Calculated properties

Within r²SCAN with a full core hole, a hydroxyl's O at interstitial H (charge +1) in amorphous InGaZnO_x (In/Ga/Zn molar ratio 2/2/1) (remark: such values missed their lab check; a learned potential made the glass; some sites include a lasting rearrangement of the glass) is found to have a shift of the onset of the O K-edge absorption (relative to the same atom without the defect, mean over 33 sites) of 1.82 eV, a shift of the onset of the O K-edge absorption (relative to the same atom without the defect, lowest of 33 sites) of 1.01 eV, a shift of the onset of the O K-edge absorption (relative to the same atom without the defect, highest of 33 sites) of 2.59 eV, a scatter (1σ) of the shift of the onset of the O K-edge absorption (over 33 sites) of 0.44 eV and a shift of the onset of the O K-edge absorption (relative to the same atom without the defect, mean over the 3 sites where it's bonded to 2 Ga) of 1.79 eV.